DFT results

* Hf8N5 in No. 115: r²SCAN (remark: the crystal is unstable) exothermicity of the reaction with Mg(s) 0.07 eV per Mg atom
* monolayer SrFI stacked on monolayer SnS2: r²SCAN+rVV10 with HSE06 band edges (remark: this method failed a lab check: barrier for holes) valence-band offset (SnS2 minus SrFI) -0.175 eV
* PbFCl-type LaSF: r²SCAN+rVV10 shear modulus μ 49 GPa, E-modulus 127 GPa
* Cmcm LaRh(010) on Pm-3m TbMg(100): r²SCAN+rVV10 minimum interfacial distance 2.72 Å